- diamond cubic silicon, B–vacancy pair (BSi–VSi), charge 0, spin 1/2, about Cs symmetry, nucleus: Si with 4 Si at 2.36 Å, 5.89 Å from the atom with the most spin: r²SCAN on HSE06 geometries (remark: the isotropic part lacks core polarization) Si-29 contact hyperfine constant -12.8 MHz, ²⁹Si anisotropic hyperfine parameter b (with A∥ = a + 2b) -1.52 MHz